First-principles data

Q: What does HSE06 give for CaSiTeO6 (P312)?
A: The computed band gap is 5.5 eV.

Q: What does HSE06 give for Ba$_2$Cu$_2$LaO$_8$Ta (P4/mmm)?
A: The formation energy is -2.5 eV/atom.

Q: What does r2SCAN give for Co$_3$O$_8$Zn$_2$ (P6$_3$mc)?
A: The incompressibility is 180 GPa.

Task: estimate the r2SCAN result for ThGe (Fm-3m).
Answer: net spin moment 0.0 μB per atom